Calculated properties

Within HSE06, Y2SiBr2 (R-3m) is found to have a calculated band gap of 0.42 eV.
orthorhombic LaEu2B2N4 (Immm, no. 71) was studied in HSE06, where its calculated band gap equals 0.00 eV.
monoclinic GeTaTe6 (C2/m, no. 12) was studied in HSE06, where its calculated band gap equals 0.00 eV.
Within r2SCAN, orthorhombic SrCaMnS3 (Pnma, no. 62) is found to have a calculated band gap of 2.24 eV.
C10H15Cl2CrO (P-1) was studied in HSE06, where its calculated band gap equals 2.64 eV.
monoclinic ScPd4Sn (C2/m, no. 12) was studied in r2SCAN, where its calculated band gap equals 0.00 eV.
Within r2SCAN, trigonal LiInSiF6 (P312, no. 149) is found to have a calculated band gap of 4.15 eV.
Within r2SCAN, BaCu3Zn2 (P6/mmm) is found to have a calculated band gap of 0.00 eV.
hexagonal Ti3Te4 (P6_3/m, no. 176) was studied in HSE06, where its calculated band gap equals 0.00 eV.
Within HSE06, cubic Fr2RbAsF6 (Fm-3m, no. 225) is found to have a calculated band gap of 5.71 eV.
Within HSE06, tetragonal BaAgTeCl (P4/nmm, no. 129) is found to have a calculated band gap of 2.18 eV.
Within HSE06, monoclinic CaHgI4 (P2/m, no. 10) is found to have a calculated band gap of 2.10 eV.
monoclinic NaLa(SeO3)2 (P2_1/c, no. 14) was studied in HSE06, where its calculated band gap equals 5.05 eV.
Within HSE06, monoclinic NpNb2O8 (C2/m, no. 12) is found to have a calculated band gap of 3.64 eV.
monoclinic Na3Tl2RuO6 (C2/m, no. 12) was studied in HSE06, where its calculated band gap equals 0.00 eV.
trigonal WMo2Te2Se2S2 (P3m1, no. 156) was studied in HSE06, where its calculated band gap equals 0.14 eV.
Sc5Co2AuIn2 (P4/mbm) was studied in r2SCAN, where its calculated band gap equals 0.00 eV.
Within r2SCAN, hexagonal LaMn2Pt3 (P6/mmm, no. 191) is found to have a calculated band gap of 0.00 eV.
orthorhombic NiInPaS3 (Cmcm, no. 63) was studied in r2SCAN, where its calculated band gap equals 0.55 eV.
Within HSE06, Y2O2Se (P63/mmc) is found to have a calculated band gap of 3.09 eV.
Within r2SCAN, monoclinic AgAu2Sn8 (C2/m, no. 12) is found to have a calculated band gap of 0.00 eV.
Within HSE06, orthorhombic K2LiBi (Cmcm, no. 63) is found to have a calculated band gap of 0.86 eV.
TbRu2CP (Cmcm) was studied in HSE06 (remark: 4f levels left out), where its calculated band gap equals 0.00 eV.
Within r2SCAN, Ca4Ag3Ge (R-3m) is found to have a calculated band gap of 0.00 eV.